Simulation summary

With rev-vdW-DF2, we obtain for Ru(Me-amd)2(CO)2 adsorbed on Ru(10-15) precovered with 5.9 Si per nm² (1.69 nm² cell, Me-amd: N,N'-dimethylacetamidinate) (remark: this method missed its lab check on clean surfaces; an adsorbed state may be short-lived; the clean surface was searched harder than the layer; it binds differently on the clean surface) a change in E_ads with respect to the pristine surface (positive = less strongly bound) of 3.01 eV. With RPBE//rev-vdW-DF2, we obtain for N2O adsorbed on Rh(111) precovered with 1.3 hfac per nm² (1.57 nm² cell, hfac: hexafluoroacetylacetonate) (remark: the same calculation in rev-vdW-DF2 missed its lab check on clean surfaces; the clean surface's cell may differ in width) a change in E_ads with respect to the pristine surface (positive = less strongly bound) of 0.24 eV. With optB88-vdW//rev-vdW-DF2, we obtain for AlH3(N(CH3)3) adsorbed on the (110) surface of molybdenum precovered with 14.3 Al per nm² (A = 1.12 nm²) (remark: the same calculation in rev-vdW-DF2 missed its lab check on clean surfaces; an adsorbed state may be short-lived; it may split as it lands) a change in E_ads with respect to the pristine surface (positive = less strongly bound) of 1.78 eV. Calculations on nitrogen atom on iridium (111) at a Me-amd precoverage of 2.5 per nm² (1.61 nm² cell, Me-amd: N,N'-dimethylacetamidinate) with rev-vdW-DF2 (remark: this method missed its lab check on clean surfaces; the clean surface's cell may differ in width) yield a change in E_ads with respect to the pristine surface (positive = less strongly bound) of -0.01 eV.